HSE06 predicts that a freestanding sheet of ordered Sn0.5Ge0.5Se (remark: doubtful) has an ionization potential of 5.0 eV.